DFT-PBEsol predicts that KMgTlF4 [I4mm, no. 107] has a formation energy from the elements of -2.8 eV atom⁻¹. PET-OMAD-S (machine-learned potential) predicts that Sc3Ag2Zn3 [P-62m] has a formation energy from the elements of -0.2 eV atom⁻¹. PET-OMAD-S (machine-learned potential) predicts that Au2CdPbS2Se2 [Fmm2, no. 42] has a formation energy from the elements of -0.1 eV atom⁻¹. r2SCAN+D3(BJ)-ATM gives Cu2InGaTe4 [I-42m, no. 121] a formation energy from the elements of -0.3 eV atom⁻¹. MACE-MPA-0 (machine-learned potential) gives LiGeNO [Pmmn, no. 59] a formation energy from the elements of -1.1 eV atom⁻¹. LAK gives SrInGeH [P3m1, no. 156] a formation energy from the elements of -0.4 eV atom⁻¹. DFT (LDA) gives antiperovskite PdCu3N a formation energy from the elements of 0.0 eV atom⁻¹. DFT-PBEsol gives La2YScO6 [R3, no. 146] a formation energy from the elements of -3.5 eV atom⁻¹. DFT (LDA) predicts that In3PAsSb [Cm, no. 8] (remark: doubtful: it includes the strain energy of another functional's geometry) has a formation energy from the elements of -0.1 eV atom⁻¹. r2SCAN-L gives CuAgCdSnS2Se2 [P1, no. 1] a formation energy from the elements of -0.4 eV atom⁻¹. BEEF-vdW predicts that Nb2AsP [Cm, no. 8] has a formation energy from the elements of -0.8 eV atom⁻¹. LAK gives Pb3SnSe4 [C2/m] a formation energy from the elements of -0.6 eV atom⁻¹. MS1 predicts that Hf6CO2 [P-31m, no. 162] (remark: doubtful: it includes the strain energy of another functional's geometry) has a formation energy from the elements of -1.4 eV atom⁻¹. DFT (LDA) gives Na2HgSnSe2S2 [C2] (remark: doubtful: it includes the strain energy of another functional's geometry) a formation energy from the elements of -0.7 eV atom⁻¹. DFT-HSE06 gives Ta3Nb5AlGaGe2 [P1, no. 1] a formation energy from the elements of -0.4 eV atom⁻¹. DFT-PBEsol gives Ca2SbI [R-3m, no. 166] a formation energy from the elements of -1.4 eV atom⁻¹.